Computed values

Pd2RhSn [I-4m2] by r²SCAN => L* value 80, a* -1, b* value 5, CIE 1976 a,b chroma 5
PdIr₅Mo₂ [#38] by r²SCAN => unscreened intraband plasma energy 4.21 eV, unscreened plasma energy (minimum over polarisation directions) 3.63 eV, solar-weighted absorptance of an optically thick sample 35 %, T_vis of a 10 nm film 9 %, hyperbolic bandwidth 0.00 eV, ⟨ε2^inter⟩ (800–2500 nm) 61
NaFe4Mo5O20 [P-1] by r²SCAN+U => largest magnetic moment from the spin density integrated over an atomic sphere 3.98 μB
Sn₆AsSe₃S₂ [#12] by r²SCAN+rVV10 => plasma energy ħω_p 3.63 eV, square root of the mean-square Fermi velocity 6.86 ×10⁵ m/s, ρ0 × λ 27.0 ×10⁻¹⁶ Ω m², lowest plasma frequency ωp 3.37 eV, largest intraband plasma frequency 3.88 eV, best-axis ρλ 23.6 ×10⁻¹⁶ Ω m²
CuAgBaBr₅ [#15] by r²SCAN+U+rVV10 => magnetization M 0.00 μ_B/atom
In₂AuPdBa [#129] by r²SCAN => mean Bader atomic volume of barium 27.2 Å³, mean Bader atomic volume of palladium 24.3 Å³, mean Bader atomic volume of gold 30.8 Å³, mean Bader atomic volume of indium 22.8 Å³
lithium nitridoferrate(II) [#2] by r²SCAN shifted to the HSE06 gap => theoretical onset energy in excess of the band gap Eg 0.35 eV, energy at which direct absorption first reaches 10 per micrometre 2.18 eV, coefficient of direct absorption for 589 nm light 6.9 per μm, η_max of an ideal 0.5 μm thick solar cell (direct transitions only) 19.8 %
GaMgLa [#189] by r²SCAN => nearest-neighbour Mg–Ga distance 2.94 Å, nearest-neighbour La–Ga distance 3.21 Å
Nb₁₀BaSiO₁₉ [#173] by r²SCAN => mean Bader atomic volume of barium 22.1 Å³, mean Bader atomic volume of niobium 11.2 Å³, mean Bader atomic volume of silicon 2.8 Å³, mean Bader atomic volume of oxygen 12.8 Å³
Zn₄HfY₃ [#123] by r²SCAN => bulk modulus K 76 GPa
LaNiGa3 [I4mm] by r²SCAN => volume 18.7 A^3/atom
Nb₄CaSe₈ [#12] by HSE => theoretical direct gap Eg^dir 0.16 eV